Simulation summary

DFT-PBEsol predicts that ZrPdGe2 (P4/nmm, tetragonal) has a volume of 16.9 Å3/atom.